α-BeCl2 (Ibam)
functional: GW (G0W0@PBE)
calculated Eg: 9.24 eV

HfVSiGe (Pmm2)
functional: PBE
remark: doubtful: it includes the strain energy of another functional's geometry
formation energy from the elements: -0.25 eV/atom